The band of the Hf-O stretch of OH bonded to Hf (one mode per cell) at the reacting site before the step Hf-O-H* + Hf(NMe2)4 → Hf-O-Hf(NMe2)3* + HNMe2 (earlier: HfCl4 binds at O-H and loses Cl as HCl, then H2O replaces the grafted group's Cl with OH, releasing HCl (three times)) on OH-terminated α-cristobalite SiO2(101) with 4.9 single Si-OH groups per nm² (cell covering 1.6 square nanometres) was studied in PBEsol, where its average interatomic distance in the bonds that stretch equals 1.915 Å.